Simulation summary

We ran r2SCAN on HSE06 geometries on La on Al's site in alpha-Al2O3 in R-3c (charge +1, spin 1/2, about C1 symmetry, nucleus: O with 3 Al at 1.86 to 1.95 Å, 1 O at 2.08 Å and 1 La at 2.22 Å, 2.08 Å from the atom with the most spin) (remark: in a test radical the isotropic part was over 25% off the all-electron value) and found that its isotropic ¹⁷O HFCC is -82.4 MHz and its ¹⁷O anisotropic HFCC A_aniso (A∥ = A_iso + 2A_aniso) is -61.0 MHz. We ran HSE06 on the Ge_Si–N_O center in α-quartz SiO₂ (charge +1, spin 1, about C1 symmetry, nucleus: O with 2 Si at 1.58 to 1.64 Å, 2.6 Å from the atom with the most spin) and found that its isotropic ¹⁷O HFCC is -6.47 MHz, its ¹⁷O anisotropic HFCC A_aniso (A∥ = A_iso + 2A_aniso) is -5.63 MHz, its ¹⁷O quadrupole coupling constant is -5.01 MHz, its quadrupolar asymmetry parameter η_Q is 0.10, its net spin within the atom's Voronoi cell is 0.064 electrons and its PAW-sphere s spin population of the atom is 0.002 electrons. We ran HSE06 on the Oᵢ–Oᵢ center in baddeleyite-type HfO₂ (charge -1, spin 1/2, about C1 symmetry, nucleus: O with 1 O at 1.46 Å and 3 Hf at 2.17 to 2.79 Å, part of the defect, 4.48 Å from the atom with the most spin) (remark: this charge is never the stable one) and found that its isotropic ¹⁷O HFCC is 0.07 MHz, its ¹⁷O anisotropic HFCC A_aniso (A∥ = A_iso + 2A_aniso) is -0.09 MHz, its ¹⁷O quadrupole coupling constant is -18.8 MHz, its quadrupolar asymmetry parameter η_Q is 0.33 and its net spin within the atom's Voronoi cell is 0.000 electrons.